Calculated properties

Calculations on Fe10O11F9 [Pm] with r2SCAN+U yield a ΔE_f of -2.02 eV/atom.